Calculated properties

A (100)-oriented surface of Ba2Si3O8 (P21/c) (12.4 Å film) was studied in DFT (r2SCAN), where its surface energy γ equals 0.7 J/m2. A (110)-oriented surface of YbCeSe3 (Cmcm) (11.4 Å film) was studied in DFT (PBEsol), where its surface energy γ equals 0.8 J/m2. A (100)-oriented surface of V7Co (I4/mmm) (6.2 Å film) was studied in MEAM (force field), where its surface energy γ equals 2.5 J/m2. Within DFT (LDA), the (010) surface of Cd3Se2Te (Imm2) (6.6 Å film) (remark: doubtful: it includes the strain energy of another functional's geometry) is found to have a surface energy γ of 0.5 J/m2. Within PET-OMAD-S (machine-learned potential), a (001)-oriented surface of BaCuSn2 (Cmcm) (6.9 Å film) is found to have a surface energy γ of 0.7 J/m2. Within HSE12s, a (100)-oriented surface of Pd5Zn2Si (Pbam) (5.4 Å film) (remark: doubtful: it includes the strain energy of another functional's geometry) is found to have a surface energy γ of 1.4 J/m2. Within PET-OMat-S (machine-learned potential), a (001)-oriented surface of Ti2RhSi2 (C2/m) (7.9 Å film) is found to have a surface energy γ of 2.0 J/m2. Within rSCAN, a (010)-oriented surface of BaAg2GeS4 (I222) (10.3 Å film) (remark: doubtful: it includes the strain energy of another functional's geometry) is found to have a surface energy γ of 0.3 J/m2. Within hybrid DFT (HSE06), the (010) surface of GeO2 (Pna21) (14.3 Å film) is found to have a surface energy γ of 1.6 J/m2. The (100) surface of YIr2P2 (P4/nmm) (4.1 Å film) was studied in DFT (r2SCAN), where its surface energy γ equals 1.4 J/m2. Within HSEsol, the (001) surface of BiF2Cl (Cmcm) (3.6 Å film) (remark: doubtful: it includes the strain energy of another functional's geometry) is found to have a surface energy γ of 0.3 J/m2. Within optPBE-vdW, a (100)-oriented surface of Mg2Cd3Se2Te3 (I-4m2) (4.5 Å film) (remark: doubtful: it includes the strain energy of another functional's geometry) is found to have a surface energy γ of 0.3 J/m2. Within DFT (PBEsol), a (10-10)-oriented surface of LaPdPb (P-62m) (13.4 Å film) is found to have a surface energy γ of 1.1 J/m2. A (100)-oriented surface of K2HgGeSe4 (I-42m) (4.0 Å film) was studied in DFT (PBEsol), where its surface energy γ equals 0.2 J/m2. Within DFT (LDA), the (001) surface of Sc2S3 (Fddd) (16.4 Å film) (remark: doubtful: it includes the strain energy of another functional's geometry) is found to have a surface energy γ of 0.7 J/m2. A (010)-oriented surface of WGeAs (C2/m) (9.8 Å film) was studied in rev-vdW-DF2 (remark: doubtful: it includes the strain energy of another functional's geometry), where its surface energy γ equals 1.9 J/m2. Within DFT (PBEsol), a (11-20)-oriented surface of BaLaTe2 (R-3m) (11.6 Å film) is found to have a surface energy γ of 0.7 J/m2. A (110)-oriented surface of ordered PdIn0.5Al0.5 (P4/mmm) (17.3 Å film) was studied in DFT (r2SCAN), where its surface energy γ equals 1.1 J/m2. Within DFT (PBEsol), a (11-20)-oriented surface of MnNiSn (P63/mmc) (8.6 Å film) is found to have a surface energy γ of 1.4 J/m2. The (101) surface of NaBeP (P4/nmm) (13.0 Å film) was studied in sX-LDA (remark: doubtful: it includes the strain energy of another functional's geometry), where its surface energy γ equals 0.9 J/m2. Within PET-OMat-S (machine-learned potential), a (110)-oriented surface of YbIr (Pm-3m) (9.3 Å film) is found to have a surface energy γ of 1.4 J/m2. Within DFT (r2SCAN), a (001)-oriented surface of Li2O (P42/mnm) (10.7 Å film) is found to have a surface energy γ of 1.3 J/m2. A (11-20)-oriented surface of HfZr2NbN4 (R-3m) (4.8 Å film) was studied in DFT (PBEsol), where its surface energy γ equals 2.9 J/m2. The (10-10) surface of LaScNi2Ga2 (P-3m1) (7.4 Å film) was studied in DFT (PBEsol) (remark: doubtful: the cells may differ in a second way, such as a distortion that only some of them made, so their differences needn't come from the stated change), where its surface energy γ equals 1.3 J/m2. A (110)-oriented surface of SrY3In2 (Pmc21) (4.7 Å film) was studied in optPBE-vdW (remark: doubtful: it includes the strain energy of another functional's geometry), where its surface energy γ equals 1.0 J/m2. A (100)-oriented surface of SrMoO4 (Cmcm) (11.4 Å film) was studied in hybrid DFT (HSE06), where its surface energy γ equals 0.2 J/m2. A (11-20)-oriented surface of WC-type ZrSe (21.2 Å film) was studied in hybrid DFT (HSE06) (remark: doubtful: it includes the strain energy of another functional's geometry), where its surface energy γ equals 1.6 J/m2. Within PET-OMat-S (machine-learned potential), a (10-11)-oriented surface of TaCo6Si6 (P6/mmm) (7.3 Å film) is found to have a surface energy γ of 2.0 J/m2. A (110)-oriented surface of LaAu2 (Imma) (9.8 Å film) was studied in MS-PBEl (remark: doubtful: it includes the strain energy of another functional's geometry), where its surface energy γ equals 1.0 J/m2. Within DFT (r2SCAN), a (0001)-oriented surface of Au3Sn3Bi (R-3) (12.1 Å film) is found to have a surface energy γ of 0.4 J/m2. Within HISS, the (100) surface of Cd3SnSe4 (I-42m) (12.5 Å film) (remark: doubtful: it includes the strain energy of another functional's geometry) is found to have a surface energy γ of 0.5 J/m2. A (001)-oriented surface of FeAs4 (C2/m) (18.6 Å film) was studied in optPBE-vdW, where its surface energy γ equals 1.2 J/m2.